Computed values

With DFT (r2SCAN), we obtain for CrRu$_{3}$ (Imm2, orthorhombic) an a of 2.682 Å, a unit cell dimension b of 8.432 Å, a cell length c of 4.623 Å, a theoretical density of 11.28 g/cc and an avg. NN distance r$_{NN}$ of 2.594 Å.
Calculations on VNi$_{5}$Cu$_{2}$ (I4/mmm, tetragonal) with MACE-MPA-0 (machine-learned potential) yield an atomic volume of 11.4 Å3/atom.
Calculations on Ni2In-type MnNiSi (P = 3 GPa) with DFT (PBEsol) yield a D(E) averaged from about 0.2 eV below to about 0.2 eV above E$_{F}$ of 0.623 states/eV per atom, a spin polarisation near the Fermi level of -10.43 %, a highest spin magnetic moment among all atomic sites of 2.212 Bohr magnetons, a MCA energy (positive for easy-axis anisotropy) of 0.001 meV/atom, a magnetocrystalline anisotropy constant K (K > 0 for an easy axis) of 0.009 MJ/m³ and an orbital magnetic moment μ$_{L}$ of the most magnetic species of 0.011 Bohr magnetons.
Calculations on BaCuSi2 (Cmcm) with vdW-DF-cx yield a ΔH$_{f}$ of -0.37 eV/atom.